First-principles data

Crystal; Symmetry; System; Method; Remark; Energy of substitution [eV]
trigonal Se; P3221; I substituting for Se, 1 in 27; MACE-MPA-0+D3(BJ) (machine-learned potential); -; -0.04
rhombohedral Al7As5P2; R3m, no. 160; tin dopant on an aluminum site (site 1 of 7), 1 in 21; r2SCAN; -; 2.20
monoclinic CHf3N2; P2/m, no. 10; boron dopant on a nitrogen site (site 2 of 3), 1 in 8; r2SCAN; -; 2.32
monoclinic HfO2; P21/c, no. 14; hydrogen dopant on an oxygen site (3-fold site), 1 in 16; SevenNet-l3i5 (machine-learned potential); -; 5.47
beta-GaSe; -; zinc dopant on a gallium site, under -0.8% of biaxial strain in the (0001) plane, 1 in 16; MACE-MPA-0+D3(BJ) (machine-learned potential); -; 0.60
GeSi3O8; C2; Sn substituting for Si (site 1 of 2), 1 in 6; r2SCAN; doubtful; 5.01
ilmenite O3SnZn; -; antimony dopant on a tin site, 1 in 8; PET-OMat-S (machine-learned potential); -; 0.88
triclinic S7SeSn4; P1, no. 1; bromine dopant on a sulfur site (site 4 of 7), 1 in 14; PET-MAD-S 1.6+D3(BJ) (machine-learned potential); -; -0.31
monoclinic AlAs3GaIn; Cm, no. 8; lead dopant on a gallium site (site 2 of 2), 1 in 6; LDA; -; 1.63
monoclinic GeNiPdSi; P21, no. 4; platinum dopant on a nickel site, 1 in 8; PBEsol; -; -0.15
GeSi5N8; Pm; Se substituting for N (site 7 of 8), 1 in 16; vdW-DF; doubtful: it includes the strain energy of another functional's geometry; 5.93
GeSSe; P3m1; Sb substituting for Se, 1 in 9; PBE+D3(BJ); -; 0.18
Mg5Hg3; P63/mcm; Al substituting for Hg, 1 in 12; PBE; doubtful; 0.62
orthorhombic LaN2OTa; Fmmm, no. 69; carbon dopant on a nitrogen site (6-fold site), 1 in 12; PBEsol; -; 3.70
trigonal PtSeTe; P3m1, no. 156; chlorine dopant on a selenium site, 1 in 9; PET-OMat-S (machine-learned potential); doubtful: it includes the strain energy of another functional's geometry; -0.01
In3AlP4; P-42m; Zn substituting for Al, under -2.4% of biaxial strain in the (001) plane, 1 in 4; PBEsol; doubtful; 1.25
trigonal MoN; P3m1, no. 156; carbon dopant on a nitrogen site, 1 in 18; PBE; -; -0.15
8H-SZn; -; antimony dopant on a sulfur site (site 4 of 4), 1 in 24; PET-OMat-S (machine-learned potential); -; 3.07
orthorhombic AlAs3Ga2; Imm2, no. 44; mercury dopant on a gallium site, 1 in 10; LDA; doubtful: it includes the strain energy of another functional's geometry; 1.46
CrSiTe3; R-3; I substituting for Te, 1 in 18; r²SCAN+rVV10; doubtful: it includes the strain energy of another functional's geometry; 0.39
trigonal N3TaTiW; P3m1, no. 156; carbon dopant on a nitrogen site (next to 3 Ta and 3 W), 1 in 12; SCAN; doubtful: it includes the strain energy of another functional's geometry; 0.67
hexagonal Cl3Zr; P63/mcm, no. 193; tungsten dopant on a zirconium site, 1 in 6; PBE; doubtful: it includes the strain energy of another functional's geometry; 4.86
trigonal CdLi6Tl5; P3m1, no. 156; zinc dopant on a thallium site (site 5 of 5), 1 in 15; PBE; -; 0.33
trigonal C4GeSi3; P3m1, no. 156; arsenic dopant on a carbon site (site 4 of 4), 1 in 16; PBEsol; -; 3.58
R8 Si; R-3; As substituting for Si (site 1 of 2), 1 in 32; LAK; doubtful: it includes the strain energy of another functional's geometry; 0.71
MoAl2; Cmmm; Cd substituting for Al (site 2 of 3), 1 in 36; LDA; doubtful: it includes the strain energy of another functional's geometry; 1.59
tetragonal NTi; I4/mmm, no. 139; molybdenum dopant on a titanium site, under +2.25% of biaxial strain in the (001) plane, 1 in 16; PET-OMat-S (machine-learned potential); -; 2.95
tetragonal N3Ti2Zr; I4/mmm, no. 139; tin dopant on a titanium site, 1 in 10; PBE; -; 6.11
Sc5In2N7; Immm; Sn substituting for In, 1 in 4; LDA; doubtful: it includes the strain energy of another functional's geometry; 0.63
B6As; R-3m; C substituting for B (next to 6 B), 1 in 24; MACE-MPA-0 (machine-learned potential); -; 1.30
Mg4SeTe3; P-4m2; Cl substituting for Se, 1 in 4; PW91; doubtful: it includes the strain energy of another functional's geometry; 1.09
trigonal Ga3InSe3Te; P3m1, no. 156; phosphorus dopant on a tellurium site, under -0.75% of biaxial strain in the (0001) plane (on the ordered crystal's own axes), 1 in 4; PBE+D3(BJ); doubtful; 0.72